The reaction SnH4(g) → SnH3* + H* (dissociative adsorption) at the two atoms of one dimer (bare Si and bare Si) on otherwise chlorine-terminated Si(001)-2×1 surface (cell area 2.36 nm²) was studied in r²SCAN+rVV10, where its final length of the Sn-Si bond formed in the reaction equals 2.60 Å and its final length of the H-Si bond formed in the reaction equals 1.49 Å.